DFT results

monoclinic Ga4Se3S (Cm, no. 8); r²SCAN+D3(BJ); energy of formation: -0.7 eV/atom
monoclinic MgCd3SSe3 (Pm, no. 6); SCAN (remark: doubtful: it includes the strain energy of another functional's geometry); energy of formation: -0.9 eV/atom